Computed values

CoSi (space group No. 198), one N atom captured by the Si monovacancy, N coordinated by 3 Co | RPBE on rescaled r2SCAN geometries (remark: not checked against measurements) | binding energy of interstitial N to the vacancy (positive if they attract, without zero-point energy) 1.63 eV | binding energy of interstitial N to the vacancy (positive if they attract, with zero-point energy from r2SCAN) 1.67 eV
Ta2C (space group No. 164), one N atom captured by the Ta monovacancy, N with 5 Ta and 1 C neighbors, host C shifted to off-lattice positions | r2SCAN+rVV10 on rescaled r2SCAN geometries (remark: not checked against measurements) | binding energy of interstitial N to the vacancy (positive if they attract, without zero-point energy) 1.26 eV | binding energy of interstitial N to the vacancy (positive if they attract, with zero-point energy from r2SCAN) 1.26 eV
RuO2 (space group No. 136), one N atom captured by the Ru monovacancy, N with 1 NN O, one host atom moved: O_O → O_Ru | RPBE on rescaled r2SCAN geometries (remark: not checked against measurements; run without spin, though r2SCAN would give the crystal moments) | binding energy of interstitial N to the vacancy (positive if they attract, without zero-point energy) 2.59 eV | binding energy of interstitial N to the vacancy (positive if they attract, with zero-point energy from r2SCAN) 2.56 eV